Crystal & Space group & Case & Functional & Remark & Lattice thermal conductivity at 200 K [W/(m K)] & Lattice thermal conductivity at 400 K [W/(m K)] & Lattice thermal conductivity at 600 K [W/(m K)] \\
\hline
diamond cubic Si & Fd-3m & interstitial Ar, neutral, 1e20 defects/cm³ & PBEsol (partly with r2SCAN force constants) + T-matrix and Boltzmann transport & the same calculation in r2SCAN missed its lab check & 113 & 56.5 & 38.7 \\
argutite (germanium(IV) oxide) & - & S_O center, charge state 0, defect concentration 1×10²⁰ cm⁻³, orientational average & PBEsol (partly with r2SCAN force constants) + T-matrix and Boltzmann transport & the same calculation in r2SCAN missed its lab check & 56.5 & 26.7 & 17.6 \\
4H-carborundum & - & La_Si center, 4H phase, silicon k position, q = -1, 1×10²⁶ defects/m³, orientation-averaged, no scattering by free electrons or holes & PBEsol (partly with r2SCAN force constants) + T-matrix and Boltzmann transport & the same calculation in r2SCAN missed its lab check on dopants that give free carriers; the defect's scattering is probably a little low; from a small supercell, whose images affect the defect strongly & 159 & 99.5 & 75.0 \\
beta-gallium sesquioxide & C2/m, #12 & H_O center, 3-fold O site (2 tetrahedral Ga neighbors), q = +1, without phonon–carrier scattering, n_def = 1e20 cm⁻³, isotropic average & PBEsol (partly with r2SCAN force constants) + T-matrix and Boltzmann transport & the same calculation in r2SCAN missed its lab check on dopants that give free carriers; the defect's scattering is probably a little low & 24.5 & 11.3 & 7.48 \\
diamond (carbon) & - & Zn_i center, with 1 × 10²⁰ cm⁻³ of charge-neutral defects & HSE06 (partly with r2SCAN force constants) + T-matrix and Boltzmann transport & the same calculation in r2SCAN missed its lab check; from a small supercell, whose images affect the defect strongly & 805 & 397 & 357 \\
aluminium nitride & - & Mo_Al center, defect conc. 1E20/cm3, q = +1, 2 unpaired e⁻, directional avg., excl. free-carrier scattering & HSE06 (partly with r2SCAN force constants) + T-matrix and Boltzmann transport & the same calculation in r2SCAN missed its lab check on dopants that give free carriers; the defect's scattering is probably a little low; leaves out scattering by the defect's spin or reorientation & 182 & 106 & 76.3 \\
sapphire (aluminum(III) oxide) & - & N_i center, -3 charge state, 1 × 10²⁰ defects per cm³, excluding scattering by free carriers, isotropic average & HSE06 (partly with r2SCAN force constants) + T-matrix and Boltzmann transport & the same calculation in r2SCAN missed its lab check on dopants that give free carriers; the defect's scattering is probably a little low & 44.5 & 20.1 & 13.9 \\
indium monophosphide & - & Sb_P center, with 1 × 10²⁰ cm⁻³ of charge-neutral defects & r2SCAN + T-matrix and Boltzmann transport & this method missed its lab check & 39.9 & 21.6 & 14.6 \\
rhombohedral IGZO & R3m, #160 & Y_In center, ordered supercell, charge state 0, 1E+20 defects/cc, isotropic average & PBEsol (partly with r2SCAN force constants) + T-matrix and Boltzmann transport & the same calculation in r2SCAN missed its lab check; the real, disordered material conducts heat much less well & 39.1 & 15.9 & 9.87 \\
magnesium monoxide & - & S_O center, with 1 × 10²⁰ cm⁻³ of charge-neutral defects & PBEsol (partly with r2SCAN force constants) + T-matrix and Boltzmann transport & the same calculation in r2SCAN missed its lab check & 63.3 & 31.9 & 21.0 \\
zinc-blende AlP & F-43m & interstitial H, charge +1, no free-carrier scattering, 1e20 defects/cm³ & HSE06 (partly with r2SCAN force constants) + T-matrix and Boltzmann transport & the same calculation in r2SCAN missed its lab check on dopants that give free carriers; the defect's scattering is probably a little low; rough, as an atom is too loosely held to be harmonic & 57.5 & 34.9 & 25.2 \\
beta-trisilicon tetranitride & - & As_Si center, q = -1, As relaxed off-site to a vacancy–interstitial-like geometry, no electron–phonon scattering, defect density 1e20 cm⁻³, isotropic average & HSE06 (partly with r2SCAN force constants) + T-matrix and Boltzmann transport & the same calculation in r2SCAN missed its lab check on dopants that give free carriers; the defect's scattering is probably a little low; may not be converged in the phonon mesh; this method makes the pure crystal's conductivity far too high & 117 & 65.0 & 47.1 \\
zinc monoxide & - & Si_Zn center, +2 charge state, 1 × 10²⁰ defects per cm³, excluding scattering by free carriers, isotropic average & HSE06 (partly with r2SCAN force constants) + T-matrix and Boltzmann transport & the same calculation in r2SCAN missed its lab check on dopants that give free carriers; the defect's scattering is probably a little low & 58.1 & 28.0 & 18.2 \\
zinc-blende GaAs & F-43m & P on Ga's site, charge +2, no free-carrier scattering, 1e20 defects/cm³ & HSE06 (partly with r2SCAN force constants) + T-matrix and Boltzmann transport & the same calculation in r2SCAN missed its lab check on dopants that give free carriers; the defect's scattering is probably a little low & 51.7 & 26.4 & 17.6 \\
monoclinic hafnium(IV) oxide & - & Mo_Hf center, +2 charge state, 1 × 10²⁰ defects per cm³, excluding scattering by free carriers, isotropic average & r2SCAN + T-matrix and Boltzmann transport & this method missed its lab check on dopants that give free carriers; the defect's scattering is probably a little low; the host's anharmonic force constants fit less well than usual & 17.9 & 8.77 & 6.01 \\
zinc-blende GaP & F-43m & O on P's site, charge +1, no free-carrier scattering, 1e20 defects/cm³ & HSE06 (partly with r2SCAN force constants) + T-matrix and Boltzmann transport & the same calculation in r2SCAN missed its lab check on dopants that give free carriers; the defect's scattering is probably a little low & 51.2 & 29.4 & 21.2 \\
indium monoarsenide & - & Hf_In center, q = +1, n_def = 1 × 10²⁰ cm⁻³, no scattering by free carriers & HSE06 (partly with r2SCAN force constants) + T-matrix and Boltzmann transport & the same calculation in r2SCAN missed its lab check on dopants that give free carriers; the defect's scattering is probably a little low & 24.6 & 13.5 & 9.10 \\
bixbyite In2O3 & Ia-3 & interstitial B, charge +3, no free-carrier scattering, 1e20 defects/cm³ & r2SCAN + T-matrix and Boltzmann transport & this method missed its lab check on dopants that give free carriers; the defect's scattering is probably a little low & 14.5 & 7.64 & 5.44 \\
aluminium arsenide & - & Mg_Al center, q = -1, n_def = 1 × 10²⁰ cm⁻³, no scattering by free carriers & PBEsol (partly with r2SCAN force constants) + T-matrix and Boltzmann transport & the same calculation in r2SCAN missed its lab check on dopants that give free carriers; the defect's scattering is probably a little low & 64.3 & 33.4 & 22.1 \\
BN & F-43m & Cr on B's site, charge +1, 2 unpaired electrons, no free-carrier scattering, 1e20 defects/cm³ & r2SCAN + T-matrix and Boltzmann transport & this method missed its lab check on dopants that give free carriers; the defect's scattering is probably a little low; leaves out scattering by the defect's spin or reorientation & 546 & 313 & 262 \\
gallium mononitride & - & N vacancy, +1 charge state, 1 × 10²⁰ defects per cm³, excluding scattering by free carriers, isotropic average & r2SCAN + T-matrix and Boltzmann transport & this method missed its lab check on dopants that give free carriers; the defect's scattering is probably a little low; a lower structure may have been missed; this charge state may not be the stable one & 134 & 74.4 & 54.7 \\
diamond-cubic Ge & Fd-3m & Li on Ge's site, charge -3, Li relaxed off the site, like an interstitial beside a vacancy, no free-carrier scattering, 1e20 defects/cm³ & r2SCAN + T-matrix and Boltzmann transport & this method missed its lab check on dopants that give free carriers; rough, as its electronic state depends on the k-points; rough, as an atom is too loosely held to be harmonic; sensitive to a small gap between the defect's levels & 28.3 & 18.3 & 13.9 \\